diamond cubic elemental silicon [Fd-3m], Sb–N complex (Sb_Si–N_i), charge +1, spin 1/2, about Cs symmetry, nucleus: Si with 1 N at 1.77 Å and 3 Si at 2.33 to 2.44 Å, 3.04 Å from the atom with the most spin
functional: HSE06 hybrid DFT
remark: sensitive to the k-mesh; the isotropic part lacks core polarization
²⁹Si A-tensor principal component of least magnitude: -49.2 MHz
median-magnitude eigenvalue of A(²⁹Si): -50.1 MHz
²⁹Si HF tensor principal value Aii (largest in magnitude): -55.1 MHz

4H-carborundum, vacancy–F complex (V_Si–F_i), 4H polytype, charge -2, spin 1/2, on the quasi-cubic site of Si, about Cs symmetry, nucleus: Si with 4 C at 1.83 to 1.90 Å, 1.83 Å from the atom with the most spin
functional: HSE06 hybrid DFT
remark: the isotropic part lacks core polarization
²⁹Si A-tensor principal component of least magnitude: 31.1 MHz
median-magnitude eigenvalue of A(²⁹Si): 32.9 MHz
²⁹Si HF tensor principal value Aii (largest in magnitude): 35.4 MHz